Simulation summary

[PBEsol] PbCd4S5 [I4/mmm]: formation energy = -0.51 eV/atom
[PBE] rhombohedral SnZn2GeO6 [R3]: volume = 10.8 Å³/atom